Computed values

With PBEsol ΔSCF on r²SCAN+rVV10 geometries, we obtain for a Cl atom (in Cl3Si; bonded to Si) of the adsorbed product of the step SiCl3* → SiCl2* + Cl* (earlier: Si2Cl6 dissociates at its bond to SiCl3; SiCl3 = trichlorosilyl) on clean m-HfO2(-111) (adsorbed at an areal density of 0.76/nm²) (remark: its lab check passed, but had no case like this; the product may have lower forms) an EB(Cl 2p3/2) (adsorbate-free surface E_vac = 0, calibrated to one experimental line) of 204.29 eV.